First-principles data

TiAs (space group P63/mmc), Ge substituting for As (site 1 of 2), 1 in 16; DFT-PBE; DOS within ~0.4 eV of E$_F$ 0.550 states/eV per atom